First-principles data

Experiment gives unstrained SnTe (Fm-3m) a density of 6.45 g/cm³ (298 K). Experiment gives unstrained SnTe (cubic, Fm-3m) a = 6.327 Å (298 K). r²SCAN predicts that rock-salt SnTe in Fm-3m (+0.5% uniaxial strain along [111]) has a lattice constant a of 6.380 Å, a mass per unit volume of 6.301 g/cm^3, an average nearest-neighbour interatomic distance of 3.190 Å, a shortest Te–X distance (X in the first shell) of 3.190 Å, a longest Te–neighbour distance in the first coordination sphere of 3.190 Å and an average lateral strain of -0.159 %.
HSE06+D3 predicts that SiHBr$_{3}$ in No. 173 (P = 2 GPa) has a lattice constant a of 6.864 Å, a unit cell dimension c of 6.349 Å, a mass per unit volume of 3.446 g/cm^3, an average nearest-neighbour interatomic distance of 1.896 Å, a shortest Si–X distance (X in the first shell) of 1.459 Å and a longest Si–neighbour distance in the first coordination sphere of 1.459 Å.
r²SCAN predicts that Au$_{3}$Cu$_{7}$ in No. 12 has a lattice constant a of 13.59 Å, a b-axis lattice constant of 3.776 Å, a unit cell dimension c of 5.323 Å, a mass per unit volume of 12.88 g/cm^3, an average nearest-neighbour interatomic distance of 2.606 Å and a lattice parameter β (conventional cell) of 102.1 °.
r2SCAN+rVV10 gives SiSe in No. 36 a lattice constant a of 3.506 Å, a unit cell dimension c of 3.965 Å, a mass per unit volume of 3.644 g/cm^3, an average nearest-neighbour interatomic distance of 2.302 Å and a smallest separation between any silicon atom and another atom of 2.302 Å.